Calculated properties

Si: the Si(001) surface with 2 Ge, 1 Si and 2 H added, structure 133726 by PBEsol -> net change in energy since the start -1.62 eV